Computed values

r²SCAN run on amorphous InGaZnO4 quenched at 3 K/ps, Zn atom (neighbours O at 1.95, 1.97 and 2.03 Å; H at 1.61 Å; nearest metal Zn at 2.80 Å; 1.61 Å from the defect) at interstitial H (charge -1; as H on metal; nearest metals Zn at 1.6 Å, Zn at 1.9 Å, In at 2.5 Å, Zn at 2.7 Å and In at 2.8 Å) (remark: such values missed their lab check; a learned potential made the glass; usually not the lowest form at this charge; includes a lasting rearrangement of the glass) finished: ⁶⁷Zn quadrupole coupling C_Q (eQV_zz/h) = -5.9 MHz, EFG tensor asymmetry = 0.55